DFT results

## gas-phase reaction cyclo[CH(CH2CH3)CH2CH2CH2CH2CH2] → cyclo[C(CH2CH3)CH2CH2CH2CH2CH] + H2
rev-vdW-DF2//PBE0-D3(BJ) results
remark: not checked against measurements
reaction enthalpy at 298 K: 101.0 kJ/mol

## sphalerite-type AlN with Mg and V occupying 4.17% and 2.08% of the cation sublattice, respectively, 0 GPa, Al₄₅Mg₂VN₄₈ quasirandom supercell, single configuration
r²SCAN+rVV10 results
effective coordination number of N: 3.9
mean bond length of N: 1.892 Å

## grain boundary diffusion of F in bcc Mo along the Σ3(111)[11̄0] symmetric tilt boundary
RPBE results
remark: the same calculation in r2SCAN missed its lab check
energy of the substitutional F above the most stable state of F there: 0.19 eV
energy of the interstitial F above the most stable state of F there: 0.00 eV

## TiSi2 (Fddd), Fe on Ti's site, with a the shortest axis and c the longest
PBEsol + defect scattering theory results
remark: not checked against measurements; it's magnetic in only some functionals
residual resistivity in the dilute limit (averaged over directions): 26.6 μΩ cm per at.%

## reaction cyclo[CH(SiH)CHCHCHCH]* → cyclo[CH(Si)CHCHCHCH]* + H* on Ni/Si-terminated NiSi(010) (axes b < a < c)
harmonic transition-state theory on optB88-vdW//rev-vdW-DF2 results
remark: the same calculation in rev-vdW-DF2 missed its lab check on barriers
log10 of the forward rate constant in s⁻¹ (200 °C): 6.6
log10 of the forward rate constant in s⁻¹ (300 °C): 7.8
log10 of the forward rate constant in s⁻¹ (400 °C): 8.6

## clean W(110), reaction MoO2Cl2 → MoO2Cl* + Cl* at a full inhibitor layer of 3-hexyne (bound by hexyne → C6H9* + ½ H2; 3.4 per nm²), less one molecule per cell,, in-plane cell area 1.48 nm²
r²SCAN+rVV10 results
remark: not checked against measurements
reaction energy (from the separated reactants to the adsorbed products): -5.07 eV

## β-gallium oxide, N interstitial defect, total spin moment of 1 μB in the 0 charge state and 0 μB in the -1 charge state, with a metastable structure in the -1 charge state
r²SCAN results
remark: a lower electronic state was found; the host also self-traps holes; such barriers missed their lab check, and real ones can be far lower
classical capture barrier from the configuration-coordinate curves (hole capture at charge -1): 0.73 eV
Marcus capture barrier (hole capture at charge -1): 0.56 eV

## magnesium oxide (MgO), Au interstitial defect, chemical potentials referenced to the elemental phases
r²SCAN with HSE06 band edges results
remark: a lower state may be missing; not checked against measurements
formation energy with Fermi level in mid gap: 10.65 eV
most stable charge with Fermi level in mid gap: 1 e

## polar orthorhombic ZrO₂ (space group Pca2_1) with 12.5% of the cations replaced by Y and 12.5% by Nb, stress-free, one SQS (Zr₂₄Y₄Nb₄O₆₄), homogeneous switching, polar layers become spacers and spacers become polar
PBEsol results
remark: the same calculation in r2SCAN+rVV10 missed its lab check; real films switch at far lower fields
intrinsic coercive field from the path's steepest slope (forward): 6.4 MV/cm
intrinsic coercive field from the path's steepest slope (backward): 9.1 MV/cm

## hydroxylated α-Al2O3(0001), with 15.3 bridging OH per nm², C atom (in C8H8O2Ru; bonded to H, 2 C and Ru; C-C 1.41 to 1.45 Å, C-Ru 2.19 Å; one of 2 alike) of the adsorbed product of the step Ru(chd)(CO)3 → Ru(chd)(CO)2* + CO (chd = 1,3-cyclohexadiene), coverage 0.73 per nm²
r²SCAN ΔSCF on r²SCAN+rVV10 geometries results
remark: not checked against measurements; the product may have lower forms
core-level C 1s binding-energy shift (relative to C bonded to H, 2 C and Ru in gaseous Ru(chd)(CO)3, 1.43, 1.51 and 2.22 Å from its heavy neighbours): -0.84 eV
initial-state part of the C 1s shift (relative to C bonded to H, 2 C and Ru in gaseous Ru(chd)(CO)3, 1.43, 1.51 and 2.22 Å from its heavy neighbours): -0.28 eV
final-state (screening) part of the C 1s shift (relative to C bonded to H, 2 C and Ru in gaseous Ru(chd)(CO)3, 1.43, 1.51 and 2.22 Å from its heavy neighbours): -0.56 eV

## gas-phase dissociation Hf(NEtMe)4 → Hf(NEtMe)3 + NEtMe
r²SCAN-D4//ωB97X-D3(BJ) results
remark: not checked against measurements
bond dissociation energy at 0 K: 3.82 eV

## polar orthorhombic HfO₂ (space group Pca2_1) with 12.5% of the cations replaced by In and 12.5% by Ta, 0 GPa, one Hf₂₄In₄Ta₄O₆₄ quasirandom supercell, lowest of the unconstrained ferroelectric switching paths found, 32 formula units
r²SCAN+rVV10 results
remark: not checked against measurements; the saddle is unconfirmed
switching barrier: 50.3 meV per formula unit

## one Na atom on free-standing monolayer 1H-MoS2 with two neighbouring S vacancies in the upper face
r²SCAN+rVV10 results
remark: this method missed its lab check
binding energy (at its deepest site, against the free atom, positive if bound): 2.57 eV
energy relative to the free atom (at the transition state for passing through): 4.06 eV
energy relative to bulk Na (at its deepest site): -1.44 eV
energy relative to bulk Na (at the transition state for passing through): 5.19 eV
energy relative to an adatom on the pristine sheet (at its deepest site): -1.08 eV
energy relative to an adatom on the pristine sheet (at the transition state for passing through): 5.55 eV

## a Si dangling bond (backed by three Si) near the interface of SiO2 on Si0.75Ge0.25(001) strained to Si, 0.8 Å into the Si0.75Ge0.25 from interface 2, total charge 0, reaction: Si-H → bare Si + H in a nearby bond
HISS results
remark: one path at one site in one model; the products have a lower arrangement; the same calculation in HSE06 missed its lab check
reaction energy (final less initial state): 2.10 eV

## amorphous ternary oxide containing gallium and zinc in a mole ratio of 1 to 2, O vacancy (charge +1; the missing O was bonded to 1 Ga and 3 Zn; nearest metals Ga at 1.9 Å, Zn at 2.2 Å, Zn at 2.3 Å, Zn at 2.5 Å and Zn at 3.5 Å)
r²SCAN results
remark: not checked against measurements; a learned potential made the glass; it may ionize in a larger cell; this form is never the stable one in HSE06
standard deviation of the whole ESR pattern from In, Ga and H hyperfine splittings: 101.2 mT
standard deviation of the whole ESR pattern from In, Ga and H hyperfine splittings (without the nucleus that adds most): 1.5 mT
participation ratio of the spin (as a share of a cell of about 160 atoms): 0.039

## 4H-silicon carbide (P6₃mc, no. 186), Ti interstitial defect, 4H polytype, charge +1, spin 3/2, about C3v symmetry, nucleus: C with 4 Si at 1.84 to 1.98 Å and 1 Ti at 2.12 Å, 2.12 Å from the atom with the most spin, mean of 3 alike
r²SCAN on HSE06 geometries results
net spin on the atom (in its Voronoi cell): 0.139 electrons

## orthorhombic rhodium silicide (RhSi) (Pnma, no. 62), boron trapped by the silicon vacancy, B coordinated by 6 Rh and 2 Si
r²SCAN results
remark: rough, from a coarse k-mesh
relaxation volume: -6.0 Å³

## gaseous Ir(OMe)2⁻, triplet, anion of: dimethoxoiridium
r²SCAN-D4//ωB97X-D3(BJ) results
remark: the singlet is spin-contaminated, so the true gap is probably about twice this
electronic energy of the singlet relative to the triplet: 0.17 eV

## gaseous Pd(CO), name: carbonylpalladium
ωB97M-V//ωB97X-D3(BJ) results
Pd 4d share of the orbital emptied by vertical ionization: 70 %
C 2s share of the orbital emptied by vertical ionization: 10 %
Pd 5s share of the orbital emptied by vertical ionization: 8 %
C 2p share of the orbital emptied by vertical ionization: 6 %
share of the orbital emptied by vertical ionization that lies outside the free atoms' occupied shells: 6 %
root-mean-square radius of the orbital emptied by vertical ionization: 1.3 Å

## amorphous phase of In-Ga-Zn-O with 3:2:1 cation stoichiometry, Zn atom (neighbours O at 1.92, 1.94, 2.04 and 2.13 Å; nearest metal Ga at 3.02 Å), defect-free quenched configuration #2
r²SCAN results
remark: not checked against measurements; a learned potential made the glass
initial-state Zn 1s binding-energy shift (relative to its element's mean in the defect-free film): 0.26 eV

## amorphous InGaZnO4 of low density (5.53 g/cm³), O atom (bonded to 2 In and 1 Ga; 3.24 Å from the defect) at an O vacancy holding one H (charge +1; as H on metal; the missing O was bonded to 2 In and 1 Ga; nearest metals In at 2.1 Å, In at 2.2 Å, Ga at 2.9 Å, Zn at 3.8 Å and Zn at 4.1 Å)
r²SCAN results
remark: such values missed their lab check; a learned potential made the glass
quadrupole coupling C_Q of ¹⁷O: 5.59 MHz
field-gradient asymmetry η: 0.32

## interstitial O in amorphous In-Ga-Zn oxide (In:Ga:Zn = 1:3:2), at a site where it rests at charge 0 as a peroxide ion, with O bonded to Ga at 1.87 Å, Zn at 2.05 Å, and O bonded to Zn at 2.07 Å, In at 2.14 Å
HSE06 results
remark: a learned potential made the glass; not checked against measurements, and a related check on crystals missed; a single hole may be bound too weakly; one site in one model; a lower form of another sort isn't counted
effective correlation energy U: -1.20 eV

## InN (P63mc), basal 90° Shockley partial, Burgers vector 1/3⟨1-100⟩, line along ⟨11-20⟩, glide plane (0001), core structure: glide set, with the double-period reconstruction, dipole array with cores 17 Å apart
LAK on r²SCAN geometries results
remark: not checked against measurements; the cell has little or no gap, so it may not be converged
line energy (core, elastic and stacking fault parts, mean of the In and N cores): 0.932 eV/Å

## amorphous phase of In-Ga-Zn-O with 5:1:6 cation stoichiometry, O atom (neighbours Ga at 1.82 Å (which has 3 O), Zn at 1.94 Å (4 O), Zn at 1.96 Å (4 O); 3.13 Å from the defect) at an O vacancy holding one H (charge 0; as H on metal; the missing O was bonded to 3 In and 1 Ga; nearest metals In at 2.2 Å, Ga at 2.5 Å, In at 2.7 Å, In at 2.9 Å and Zn at 3.4 Å)
HSE06 on r²SCAN geometries results
remark: not checked against measurements; a learned potential made the glass; it may ionize in a larger cell; this form is never the stable one in HSE06
isotropic ¹⁷O hyperfine coupling: -66.5 MHz
principal ¹⁷O hyperfine value (smallest in size): -52.8 MHz
principal ¹⁷O hyperfine value (middle in size): -53.5 MHz
principal ¹⁷O hyperfine value (largest in size): -93.3 MHz